Calculated properties

As substituting for Si (site 1 of 3) in open-framework Si (Si24) [Cmcm] (1 in 36) was studied in GFN1-xTB (tight binding), where its calculated max. energy gap near EF equals 0.426 eV and its calculated occupied-unoccupied gap equals 0.000 eV. As measured, undoped Si (orthorhombic o-Si24 (CAS zeolite type), Cmcm) has a band gap of 1.3 eV (quasidirect, approximate).

Within MEAM (force field), the (0001) surface of α-Ti [P63/mmc] (6.9 Å film) is found to have a γ_surf of 2.14 J m-2. Experiment gives Ti (P63/mmc) a mean surface energy of 1.7 J/m².